First-principles data

- Fe7InN2 [Fm-3m], (110) facet: r²SCAN WF 4.3 eV